We ran PBEsol on Nb5MnAu4 (space group P4/mmm) and found that its calculated band gap is 0.00 eV.